DFT results

Pd3GeSe5 in R3
functional: SevenNet-0 (machine-learned potential)
elastic tensor component C44: 5.96 GPa
Poisson's ratio (Hill): 0.444
longitudinal sound speed in the polycrystalline material: 3.526 km/s
shear sound speed (polycrystalline): 1.117 km/s
θ_D from the mean sound velocity: 138.8 K

Pb₅GeSe₃S₃ in P4/mmm
functional: PBEsol
elastic tensor component C44: 16.82 GPa
Poisson's ratio (Hill): 0.270
longitudinal sound speed in the polycrystalline material: 3.579 km/s
shear sound speed (polycrystalline): 2.009 km/s
θ_D from the mean sound velocity: 224.4 K

MgLa₂SiO₆ in R3̄
functional: MACE-MPA-0 (machine-learned potential)
elastic tensor component C44: 89.45 GPa
Poisson's ratio (Hill): 0.279
longitudinal sound speed in the polycrystalline material: 6.776 km/s
shear sound speed (polycrystalline): 3.750 km/s
θ_D from the mean sound velocity: 554.1 K

CaAuBi in P63/mmc
functional: PBEsol
elastic tensor component C44: 17.35 GPa
Poisson's ratio (Hill): 0.337
longitudinal sound speed in the polycrystalline material: 2.858 km/s
shear sound speed (polycrystalline): 1.417 km/s
θ_D from the mean sound velocity: 159.1 K

Nb₃ZnIn₂ in P4/mmm, in the Zr₃ZnIn₂ lattice
functional: SG4
elastic tensor component C44: 62.59 GPa
Poisson's ratio (Hill): 0.272
longitudinal sound speed in the polycrystalline material: 4.173 km/s
shear sound speed (polycrystalline): 2.334 km/s
θ_D from the mean sound velocity: 284.3 K

Ga₃AlBN₅ in R3m
functional: PBEsol
remark: doubtful: the cell is unstable against strain in DFT
elastic tensor component C44: 92.69 GPa
Poisson's ratio (Hill): 0.368
empirical Vickers hardness estimate: 9.069 GPa

BaMg₂LaCo in P4/mmm
functional: SevenNet-l3i5 (machine-learned potential)
elastic tensor component C44: 7.16 GPa
Poisson's ratio (Hill): 0.357
longitudinal sound speed in the polycrystalline material: 3.313 km/s
shear sound speed (polycrystalline): 1.562 km/s
θ_D from the mean sound velocity: 169.4 K

Zr2TiS4Se2 in P3m1
functional: PET-MAD-S 1.6+D3(BJ) (machine-learned potential)
elastic tensor component C44: 9.34 GPa
Poisson's ratio (Hill): 0.222

LaNbP₂ in R3̄m
functional: PET-MAD-S 1.6 (machine-learned potential)
elastic tensor component C44: 85.88 GPa
Poisson's ratio (Hill): 0.257
longitudinal sound speed in the polycrystalline material: 5.569 km/s
shear sound speed (polycrystalline): 3.185 km/s
θ_D from the mean sound velocity: 383.4 K

ZnAl₄Sb₄Te in R3m
functional: PET-OMAD-S (machine-learned potential)
elastic tensor component C44: 24.84 GPa
Poisson's ratio (Hill): 0.251
longitudinal sound speed in the polycrystalline material: 4.314 km/s
shear sound speed (polycrystalline): 2.486 km/s
θ_D from the mean sound velocity: 267.7 K

In2Al4As5Sb in P3m1
functional: PET-OMAD-S (machine-learned potential)
elastic tensor component C44: 25.00 GPa
Poisson's ratio (Hill): 0.290
empirical Vickers hardness estimate: 4.344 GPa
longitudinal sound speed in the polycrystalline material: 4.644 km/s
shear sound speed (polycrystalline): 2.527 km/s
θ_D from the mean sound velocity: 284.7 K

Pb4GeS2Se3 in R-3m
functional: PET-OMat-S (machine-learned potential)
elastic tensor component C44: 41.16 GPa
Poisson's ratio (Hill): 0.269
longitudinal sound speed in the polycrystalline material: 3.357 km/s
shear sound speed (polycrystalline): 1.887 km/s
θ_D from the mean sound velocity: 207.5 K

V₅In₄ in I4/mmm
functional: PET-OMat-S (machine-learned potential)
elastic tensor component C44: 50.71 GPa
Poisson's ratio (Hill): 0.372
longitudinal sound speed in the polycrystalline material: 4.469 km/s
shear sound speed (polycrystalline): 2.017 km/s
θ_D from the mean sound velocity: 261.6 K

CaPb₂S₃ in P3̄m1, in the CaSn₂S₃ lattice
functional: SevenNet-0 (machine-learned potential)
elastic tensor component C44: 42.14 GPa
Poisson's ratio (Hill): 0.307
longitudinal sound speed in the polycrystalline material: 4.046 km/s
shear sound speed (polycrystalline): 2.136 km/s
θ_D from the mean sound velocity: 244.0 K

Ga₃PAsSb in P3m1
functional: PBEsol
elastic tensor component C44: 34.50 GPa
Poisson's ratio (Hill): 0.260
empirical Vickers hardness estimate: 5.612 GPa
longitudinal sound speed in the polycrystalline material: 4.741 km/s
shear sound speed (polycrystalline): 2.698 km/s
θ_D from the mean sound velocity: 310.9 K

Ru₂NiCuAl₂ in P4mm
functional: MACE-MPA-0 (machine-learned potential)
elastic tensor component C44: 112.2 GPa
Poisson's ratio (Hill): 0.292
longitudinal sound speed in the polycrystalline material: 6.116 km/s
shear sound speed (polycrystalline): 3.315 km/s
θ_D from the mean sound velocity: 469.5 K